Simulation summary

K<sub>3</sub>As<sub>2</sub>F<sub>9</sub> in #155 by r2SCAN+rVV10 → calculated direct band gap 5.25 eV
LuCsO<sub>2</sub> in #166 by hybrid DFT (HSE06) → calculated direct band gap 4.11 eV, D<sub>calc</sub> 7.95 g/cc, energy above the lowest-energy combination of other phases 15 meV per atom; vs experiment: LuCsO2 (phase not stated): density 7.8 g/cm³
CdCN<sub>2</sub> in #146 by hybrid DFT (HSE06) → calculated direct band gap 2.96 eV
FePS<sub>3</sub> in #12 by hybrid DFT (HSE06) → calculated direct band gap 2.91 eV
Mg<sub>2</sub>TlBr<sub>6</sub> in #2 by hybrid DFT (HSE06) → calculated direct band gap 1.95 eV
FeCuCsF<sub>6</sub> in #12 by r2SCAN+U → calculated direct band gap 1.09 eV
KBO2 in Cmc21 by hybrid DFT (HSE06) → calculated direct band gap 5.83 eV, D<sub>calc</sub> 2.31 g/cc, energy above the lowest-energy combination of other phases 50 meV per atom; vs experiment: KBO2 (R-3c): density 2.3 g/cm³ (298 K)
NaCl-type TlI by hybrid DFT (HSE06) → calculated direct band gap 2.75 eV; vs experiment: TlI (Cmcm): band gap 2.79 eV
BeMg<sub>3</sub>S<sub>4</sub> in #215 by hybrid DFT (HSE06) → calculated direct band gap 4.63 eV, D<sub>calc</sub> 2.14 g/cc, energy above the lowest-energy combination of other phases 72 meV per atom
BIrS₃ in No. 148 by DFT (r2SCAN) → calculated direct band gap 0.23 eV
Mn2ZnAs2 in P42/nmc by hybrid DFT (HSE06) → calculated direct band gap 1.55 eV
Ba2CrOsO6 in P63mc by DFT (r2SCAN) → calculated direct band gap 1.57 eV
Rb<sub>3</sub>TeBr in #129 by hybrid DFT (HSE06) → calculated direct band gap 2.75 eV
AuRbTe in #51 by HSEsol → calculated direct band gap 1.46 eV, D<sub>calc</sub> 6.33 g/cc, energy above the lowest-energy combination of other phases -56 meV per atom
CdBiO<sub>2</sub>Cl in #11 by r2SCAN+U → calculated direct band gap 3.57 eV
MgCa<sub>4</sub>Se<sub>3</sub>F<sub>4</sub> in #166 by hybrid DFT (HSE06) → calculated direct band gap 3.67 eV
CrNaPO<sub>4</sub> in #84 by r2SCAN+U → calculated direct band gap 3.04 eV
Fe2UO6 in P21 by DFT (r2SCAN) → calculated direct band gap 1.23 eV
BaKAs in #194 by hybrid DFT (HSE06) → calculated direct band gap 0.76 eV
Ga<sub>5</sub>Au<sub>2</sub>Ag<sub>3</sub>O<sub>10</sub> in #160 by hybrid DFT (HSE06) → calculated direct band gap 2.64 eV
BiTlO<sub>2</sub>Cl<sub>2</sub> in #59 by DFT (r2SCAN) → calculated direct band gap 1.68 eV
TaO<sub>5</sub>As in #5 by hybrid DFT (HSE06) → calculated direct band gap 5.59 eV
Ag<sub>3</sub>Cs<sub>3</sub>As<sub>2</sub> in #166 by DFT (PBE) → calculated direct band gap 1.52 eV
LiCoAlO4 in C2/c by r2SCAN+U → calculated direct band gap 2.00 eV